## lithium bromide LiBr, (11-20) surface slab, thickness of about 8 Å, with substitution of the outermost Br by I
HSE06 hybrid DFT results
electron affinity: 2.0 eV

## PbBrI (No. 62)
r2SCAN meta-GGA results
lattice constant a: 8.891 Å
lattice constant b: 4.477 Å
lattice constant c: 10.84 Å